Computed values

We ran RPBE//r²SCAN+rVV10 on the reaction O(surface) + F2(g) → 2 F(surface) + 1/2 O2(g) on bare anatase TiO₂(001) after fluorine-for-oxygen substitution (10.9 O nm⁻² replaced, F:O exchange ratio 2:1) (periodic surface cell, 1.28 nm² in area) (remark: not checked against measurements; a rebuilt layer, which a real surface needn't reach; the starting surface has a lower form) and found that its mean reaction energy (from zero up to this coverage) is -4.16 eV.
When the gas-phase dissociation Nb(tBu)Cl4 → NbCl4 + tBu is calculated with ωB97M-V//ωB97X-D3(BJ) (remark: not checked against measurements), the bond dissociation energy at 0 K is 1.12 eV.
When the reaction Co(EtCp)2* → Co(EtCp)* + (EtCp)* on Si-terminated CoSi2(111) precovered with 5.4 Cl per nm² (1.49 nm² cell) is calculated with RPBE//rev-vdW-DF2 (remark: includes a transfer of charge that depends on the cell, and is probably overstated; the saddle has no imaginary mode on a rigid slab; DFT didn't follow the whole path; the saddle is mainly another motion than the bond's breaking), the activation barrier from the adsorbed reactant is 3.66 eV.
We ran r²SCAN+rVV10 on rev-vdW-DF2 geometries on an ordered monolayer of the amine C8H19N (R-NH2 → RNH2*, R = octyl) on clean GaN(101̄0) surface (surface density 4.06 molecules per nm², 2 in each cell) (remark: this kind of calculation missed its lab check; such changes were mostly too negative; protons moved, so the layer isn't quite the equation's product) and found that its change in work function on coating (the step in the vacuum level, with no band bending) is -1.54 eV.
We ran binary-encounter-Bethe (BEB) theory on G0W0 levels//ωB97X-D3(BJ) on gaseous MoMeCl2 (name: dichloro(methyl)molybdenum) (remark: not checked against measurements) and found that its total electron-impact ionization cross section at 70 eV is 15.8 Å², its total electron-impact ionization cross section at 100 eV is 15.1 Å², its total electron-impact ionization cross section at 200 eV is 11.7 Å², its total electron-impact ionization cross section at 500 eV is 6.78 Å² and its total electron-impact ionization cross section at 1000 eV is 4.08 Å².
We ran B2GP-PLYP-D3(BJ)//ωB97X-D3(BJ) on electron-impact ion-pair formation from gas-phase InCl₂(NiPr₂) yielding InCl₂⁻ and rearranged NiPr₂⁺ (remark: not checked against measurements) and found that its thermochemical threshold energy at 0 K is 3.75 eV.
When the complex formed by a carbon-for-arsenic substitution and a gallium-on-arsenic antisite in zinc blende gallium arsenide (space group F4̄3m) (lowest formation energy configuration for each q) is calculated with r2SCAN (remark: the spin is unsure), the relaxation volume (charge -1, Fermi level at the valence band top) is -23.9 Å³, the relaxation volume (charge -1, Fermi level at the conduction band bottom) is -41.6 Å³, the slope of the formation energy with tensile biaxial strain in the (001) plane (charge -1, Fermi level at the valence band top, minimum over orientations) is 40 meV/%, the slope of the formation energy with tensile biaxial strain in the (001) plane (charge -1, Fermi level at the valence band top, maximum over orientations) is 166 meV/%, the slope of the formation energy with tensile strain under uniaxial stress along [110] (charge -1, Fermi level at the valence band top, minimum over orientations) is 34 meV/% and the slope of the formation energy with tensile strain under uniaxial stress along [110] (charge -1, Fermi level at the valence band top, maximum over orientations) is 114 meV/%.
We ran r²SCAN with a full core hole on an O atom (neighbours In at 2.01 Å (which has 5 O), In at 2.08 Å (5 O), In at 2.59 Å (6 O)) in amorphous InGaZnO4 of low density (5.53 g/cm³) (defect-free, quenched sample 4, 1 eV broadening, energy scale calibrated to ZnO's measured peak) (remark: not checked against measurements; a learned potential made the glass) and found that its peak cross-section of the O K-edge absorption (1st of 4 peaks) is 0.91 Mb, its peak cross-section of the O K-edge absorption (2nd of 4 peaks) is 0.58 Mb, its peak cross-section of the O K-edge absorption (3rd of 4 peaks) is 0.67 Mb and its peak cross-section of the O K-edge absorption (4th of 4 peaks) is 0.42 Mb.
We ran LAK ΔSCF on r²SCAN geometries on an O atom (neighbours Ga at 1.87 Å (which has 4 O), Ga at 1.88 Å (4 O), Ga at 1.91 Å (4 O)) in a-InGaO (In:Ga = 1:2) (melt-quench model no. 5, without defects) (remark: not checked against measurements; a learned potential made the glass) and found that its core-level O 1s binding-energy shift (relative to its element's mean in the defect-free film) is 0.63 eV.
When the ligand transfer O* + SiF4 → O-SiF3* + F*, which hands F to a top Y atom (originally bonded to 5 O) on bare bixbyite Y2O3(111) (1.94 nm² cell) is calculated with r²SCAN+rVV10 (remark: the ligand ends on another atom), the F-Y distance in the product between the atoms that were meant to bond is 4.22 Å and the length of the new Si-O bond in the product is 1.59 Å.
When the complex formed by a fluorine-for-oxygen substitution and a magnesium-for-zirconium substitution in monoclinic zirconia (space group P2₁/c) (charge -1, on the O site with 3 Zr at 2.05 to 2.16 Å, atom: F with 1 Mg at 2.17 Å, 2 Zr at 2.17 to 2.26 Å and 4 O at 2.57 to 2.78 Å, part of the defect) is calculated with r²SCAN ΔSCF (remark: such values missed their lab check, which had only other elements), the core-level F 1s binding-energy shift (relative to F on O's site at charge +1) is -0.92 eV, the initial-state part of the F 1s shift (relative to F on O's site at charge +1) is -0.97 eV and the final-state (screening) part of the F 1s shift (relative to F on O's site at charge +1) is 0.05 eV.
We ran r2SCAN on an interstitial Ir atom in normal-density a-SiO₂ generated by bond switching (q = +3, average of the lowest-energy sites of the cells) (remark: this method missed its lab check; the glass is a bond-switching model) and found that its distance from Ir to its nearest atom is 2.00 Å.
We ran rev-vdW-DF2 on r²SCAN+rVV10 geometries on the reaction Al-O + H2 → Al-H + H-O of one molecule with one Al-O bond in non-crystalline HfAl₂O₅ (local geometry of one site picked for a low-energy final state: 1.73 Å bond from the attacked Al (4 O ligands) to the leaving O (bound to 3 Al, angles to the bond 116° and 125°)) (remark: barely checked against measurements; a learned potential made the glass; probably about 0.2 eV too low, to judge by coupled cluster on molecules; the search is unsure in glasses with a metal; the attacked bond doesn't fully break) and found that its transition-state energy (relative to the free gas and the empty glass) is 1.54 eV and its activation barrier (from the molecule's lowest state beside the bond) is 0.98 eV.
When the recoil ejection of Mo from the surface of initially bare Mo(110), then modified (added F: 1.2 per nm²) (kick along the outward normal to the Mo atom, which has 10 Mo-Mo and 1 Mo-F bonds to the surface and lies 1.48 Å below the highest atom, 0.84 nm² cell at 0 K) is calculated with r2SCAN, the mean length of its Mo-Mo bonds to the surface (before the kick) is 2.87 Å, the length of its Mo-F bond to the surface (before the kick) is 2.32 Å, the Bader charge of the kicked Mo (before the kick) is 0.12 e, the mean Bader charge of the F bonded to it (before the kick) is -0.72 e and the mean Bader charge of the Mo bonded to it (before the kick) is 0.03 e.
We ran HSE06 on an O atom (bonded to 2 Si at 1.60 to 1.67 Å with an angle of 140°; 3.3 Å from the defect's centre; 0.4 Å into the amorphous SiO2 from the interface) at a Si dangling bond (backed by three Si, a centre of the Pb family) (charge -1; 0.6 Å into the Si0.75Ge0.25 from the interface) in a stack of film of SiO₂ on (110) Si₀.₇₅Ge₀.₂₅ fully strained to Si (remark: one small model of the interface) and found that its intrinsic-atomic-orbital (IAO) charge of O (ground state) is -0.90 e.
We ran r²SCAN+rVV10 on a surface Al atom (bonded to 3 Al, and to 5 C and Pt of the adsorbate; 2.3 Å above the adsorbate-free surface's top heavy atom) beside reacted Pt(MeCp)Me3 (split into C3H9Pt (on Al) and C6H7 (on Al)) on bare Al(111) (coverage 0.91 per nm²) (remark: other products may be lower) and found that its shortest bond length Al-Al is 2.76 Å, its longest bond length Al-Al is 2.91 Å, its shortest bond length Al-C (to the adsorbate) is 2.25 Å, its longest bond length Al-C (to the adsorbate) is 2.31 Å and its bond length Al-Pt (to the adsorbate) is 2.62 Å.
We ran r²SCAN+rVV10 on adsorption structure of SF₄ on bare, non-hydroxylated m-HfO₂(1̄11) (molecular adsorption, coverage 0.76 nm⁻²) (remark: at best metastable, as a reacted form is lower in r2SCAN+rVV10) and found that its deformation energy of the surface is 0.31 eV, its deformation energy of the adsorbate is 0.56 eV, its interaction energy of the deformed adsorbate and surface is -1.86 eV, its nonlocal dispersion term of the adsorption energy is -0.32 eV, its zero-point energy change on adsorption is 0.02 eV and its highest harmonic wavenumber of the adsorbate is 807 cm-1.
When a single Sn adatom at an A step (with a square microfacet) of Rh(111) is calculated with transition-state theory on PBEsol (remark: the same calculation in r2SCAN+rVV10 missed its lab check on barriers; only a scale, as the barrier is under 3 kT), the rate per path of hopping on the terrace (250 °C) is 8.9e+10 s⁻¹ and the rate per path of hopping on the terrace (400 °C) is 1.7e+11 s⁻¹.
When a rhenium-for-silicon substitution in 4H-silicon carbide (4H polytype, charge +2, spin 1/2, on the quasi-cubic site of Si, about C1 symmetry, nucleus: Si with 4 C at 1.86 to 1.93 Å, 3.11 Å from the atom with the most spin) is calculated with HSE06, the net spin on the atom (in its Voronoi cell) is 0.014 electrons, the net s spin on the atom (in its PAW sphere) is 0.004 electrons, the net p spin on the atom (in its PAW sphere) is 0.008 electrons and the net d spin on the atom (in its PAW sphere) is 0.001 electrons.
When dissolved Ta in Ni₃Si (trinickel silicide) (space group Pm3̄m) (chemical potentials bounded by the elemental phases or spontaneous vacancy formation, competing compounds not considered) is calculated with optB86b-vdW on r²SCAN geometries (remark: the same calculation in r2SCAN missed its lab check; this route is in doubt), the equilibrium activation energy of diffusion by Ni vacancies, from its most stable site (Ni-rich) is 4.43 eV and the equilibrium activation energy of diffusion by Ni vacancies, from its most stable site (Si-rich) is 1.61 eV.
We ran PBEsol with a finer k-mesh on r²SCAN+rVV10 geometries on the short-circuited NbN(111)/wz-Al₀.₈₆B₀.₁₄N(0001)/NbN(111) heterostructure with each electrode terminated by its N plane (monodomain film with 8 cation planes, chemically ordered with the minority cation in zigzag chains, lattice mismatch taken up by straining the rocksalt NbN) (remark: the same calculation in r2SCAN+rVV10 missed its lab check; an electrode reconstructed; an interface reacted; includes any change in the interface's bonding) and found that its change in the electron barrier on polarization switching (pointing away from the electrode minus toward it) is 0.94 eV.
When gaseous SnH3Ph (name: trihydrido(phenyl)tin) is calculated with binary-encounter-Bethe (BEB) theory on G0W0 levels//ωB97X-D3(BJ) (remark: not checked against measurements), the electron-impact ionization rate coefficient (Maxwellian electrons, kT = 2 eV) is 6.6e-16 m³/s, the electron-impact ionization rate coefficient (Maxwellian electrons, kT = 3 eV) is 5e-15 m³/s, the electron-impact ionization rate coefficient (Maxwellian electrons, kT = 5 eV) is 3e-14 m³/s and the electron-impact ionization rate coefficient (Maxwellian electrons, kT = 10 eV) is 1.5e-13 m³/s.
When the reaction Na-O + NH3 → Na-NH2 + H-O of one molecule with one Na-O bond in amorphous Na2Si2O5 (at one 2.2 Å bond picked for a low transition state and for a low product, with the attacked Na bonded to 3 O, and the leaving O to 1 Si and 2 Na at angles of 87° and 145° to the bond) is calculated with rev-vdW-DF2 on r²SCAN+rVV10 geometries (remark: the same calculation in r2SCAN+rVV10 missed its lab check on reaction energies; a learned potential made the glass; other bonds change too; the search is unsure in glasses with a metal; includes a lasting rearrangement of the glass), the reaction energy (from the free gas and the empty glass, negative if favourable) is 0.46 eV.
We ran optB88-vdW//rev-vdW-DF2 on the cleavage of Si₃H₈* into SiH₃SiHSiH₃* and H* on the (111) face of Ni/Si-terminated NiSi predosed with 0.6 iPr-dad per square nanometre (1.54 nm² cell, iPr-dad: 1,4-diisopropyl-1,4-diazabutadiene) (remark: not checked against measurements; an adsorbed state may be short-lived) and found that its reaction energy (each species adsorbed separately) is -1.30 eV.